{"formula": "Mg2CdHgSe4", "sg": "Pm", "case": "on the lattice of Mg2CdHgTe4", "xc": "HSE06", "calculated band gap [eV]": 1.37}
{"formula": "Cr2 P1 Si1 Y1", "sg": "#107", "xc": "r2SCAN+rVV10", "remark": "not the ground state", "density of states within about 0.2 eV of the Fermi level [states/eV per atom]": 0.594, "spin polarisation near the Fermi level [%]": -30.02, "largest spin moment on one atom [μB]": 2.293}
{"formula": "Cu2 Zr3", "sg": "#139", "xc": "PBEsol", "volume [Å³ per atom]": 17.9}
{"formula": "Al1 As1 B1 Sb1", "sg": "#25", "xc": "BEEF-vdW", "volume [Å³ per atom]": 21.4}
{"formula": "Cs1 O2 Sb1", "sg": "#15", "xc": "PBEsol", "remark": "without LO-TO splitting", "highest zone-center phonon frequency [cm⁻¹]": 610}
{"formula": "Ga1 Ge1 Pt6", "sg": "#121", "xc": "vdW-DF3-opt2", "volume [Å³ per atom]": 15.2}
{"formula": "Ag1 Zn6 Zr2", "sg": "#191", "xc": "SG4", "lowest optical phonon at the zone centre (negative if imaginary) [cm⁻¹]": 87.42}
{"formula": "C1 N1 Si2 Zr4", "sg": "#164", "case": "(0001) plane strained biaxially by -2.25%", "xc": "PBEsol", "remark": "without LO-TO splitting", "highest zone-center phonon frequency [cm⁻¹]": 602}
{"formula": "As2 Ga6 P3 Sb1", "sg": "#8", "xc": "TASK", "calculated smallest direct gap [eV]": 1.121}
{"formula": "Al3 La1", "sg": "#166", "xc": "CHGNet 0.3.0 (machine-learned potential)", "volume [Å³ per atom]": 22.2}
{"formula": "C6 Mo1 Ta4 V1", "sg": "#164", "xc": "PBEsol", "volume [Å³ per atom]": 10.5}
{"formula": "cubic double perovskite Sr2AlNbO6", "case": "+4.5% [111] uniaxial strain", "xc": "PBEsol", "mean electronic relative permittivity": 4.658, "long-wavelength refractive index (mean over directions)": 2.158, "birefringence (extraordinary less ordinary index)": 0.031}
{"formula": "HgPb2ZnTe4", "sg": "C2/m", "xc": "r2SCAN", "density [g/cm³]": 8.143, "mean distance to the nearest neighbour [Å]": 2.949, "lattice constant a [Å]": 14.68, "lattice constant b [Å]": 4.418, "lattice constant c [Å]": 7.596, "β of the conventional cell [°]": 99.66}
{"formula": "Cd1 Ga1 K1 Te3", "sg": "#1", "xc": "LDA", "remark": "doubtful: it includes the strain energy of another functional's geometry", "formation energy [eV per atom]": -0.44}
{"formula": "Be1 Cd3 Se1 Te3", "sg": "#160", "xc": "PBEsol", "bulk modulus [GPa]": 46}
{"formula": "La3CuSnSe7", "sg": "P63", "case": "-1.5% uniaxial strain along [11-20]", "xc": "PBEsol", "energy relative to the unstrained cell [meV/atom]": 1.310, "uniaxial stress, positive in tension [GPa]": -1.098}